crystal & space group & system & functional & remark & result \\
\hline
KNaTaNbS6 & P1 & - & r2SCAN & - & G$_H$ 15.19 GPa; Young's modulus (Voigt–Reuss–Hill average) 39.69 GPa; highest Gamma-point phonon wavenumber of the calculated cell 467.1 cm^-1; ν (Hill average) 0.306; polycrystalline longitudinal elastic wave velocity v$_l$ 3.803 km s⁻¹; polycrystalline shear wave velocity 2.010 km s⁻¹ \\
Sc₂S₃ & Fddd & substitutional Na impurity at the Sc site (site 1 of 2), 1 of 16 replaced & PBEsol & doubtful & total spin moment m$_s$ of the cell 0.358 Bohr magnetons; largest on-site spin moment 0.061 Bohr magnetons \\
Al$_3$Mg$_9$Ba & P$\bar{1}$ & neutral Al monovacancy (VAl) (next to 10 Mg), 26-atom supercell, elemental reference states & r2SCAN & doubtful & ΔE$_f$ 0.88 eV \\
SnInSb(11$\bar{2}$0) slab & P6$_3$mc & film thickness 8.5 Å & SOGGA & - & density of electronic states g(E) within roughly 0.2 eV on either side of the Fermi level 0.341 states/eV per atom \\
L10 RhV(110) slab & - & film thickness 9.5 Å & HSE06 & - & density of electronic states g(E) within roughly 0.2 eV on either side of the Fermi level 0.732 states/eV per atom \\
Al$_2$Ta$_3$Zr$_3$C$_4$ & P3m1 & - & r²SCAN+SOC & - & density of electronic states g(E) within roughly 0.4 eV on either side of the Fermi level 0.301 states/eV per atom \\
MnBiSe2Br & - & (001) film, about 13 Å thick & LDA & not the ground state & work function φ 4.04 eV \\
Y3AsS2 & P-3m1 & (11-20) surface, 7.9 Å film & HSE06 & - & density of electronic states g(E) within roughly 0.2 eV on either side of the Fermi level 0.427 states/eV per atom \\